At the HSE06+D3(BJ) level, C₁₂H₁₂N₂Te₂ (space group #2) (uniaxially strained by +2.4% along [001], zero transverse strain) shows a CBM effective mass of 1.15 m_e.
At the HSE06 level, Be₂Cd₃Se₃Te₂ (space group #160) (at 4 GPa) shows a computed E_gap of 0.0 eV.
At the PBEsol+SOC level, NaSnAs (space group P63mc) (remark: doubtful: it includes the strain energy of another functional's geometry) shows a heat of formation of -0.3 eV/atom.
According to HSE06+D3(BJ), P₄SO₆ (space group #14) (remark: without LO-TO splitting) has a highest-frequency Γ mode without LO–TO splitting of 1015 cm^-1.
At the MACE-MPA-0 (machine-learned potential) level, Sc10Bi5Sb3Te2 (space group Amm2) shows a volume per atom of 26 Å^3/atom.
At the rev-vdW-DF2 level, ordered BiSbSe₁.₅Te₁.₅ (space group #166) (R3̄m atomic arrangement with 0% mixed pairs) shows a volume per atom of 31 Å^3/atom.
At the PBEsol level, ordered Hg₀.₂₅Zn₀.₇₅S (space group #156) ((0001) in-plane biaxial strain of -1%) (remark: without LO-TO splitting) shows a highest-frequency Γ mode without LO–TO splitting of 342 cm^-1.
At the r2SCAN+rVV10 level, R-phase TiNi (space group #147) shows an average DOS within approximately ±0.4 eV of the Fermi level of 1.075 states/eV per atom.
According to HSE06, Nb₂Hf₂CN (space group #156) (remark: doubtful: it includes the strain energy of another functional's geometry) has a heat of formation of -0.9 eV/atom.
At the PET-OMAD-S (machine-learned potential) level, ordered Ga₀.₁₂₅Al₀.₈₇₅Sb₀.₂₅As₀.₇₅ (space group #6) shows a heat of formation of -0.3 eV/atom.
According to HSE06+BSE, SiBr₄ (silicon tetrabromide) (space group #217) (at 2 GPa) has a binding energy of the lowest Q = 0 exciton of 1.260 eV and a refractive index n at 589 nm with electron-hole interaction of 1.964.
At the r²SCAN level, half-Heusler NiTiGe (space group #216) shows a volume per atom of 15 Å^3/atom.
According to LDA, HfO₃ (space group #63) ((010) in-plane biaxial strain of +1%) has a strain energy of 2.326 meV atom⁻¹ and a mean in-plane stress σ∥ (positive = tensile) of 3.330 GPa.
At the PBEsol level, Cu₃TlSe₂ (space group #12) shows a computed E_gap of 0.0 eV.
At the r²SCAN level, BaRhWO6 (space group P312) shows a total magnetic moment per atom of 0.1 μB per atom.
At the HSE06 level, ZnSe (space group P63mc) shows a computed E_gap of 2.3 eV. In experiments on ZnSe (F-43m), the band gap is 2.58 eV (298 K, direct).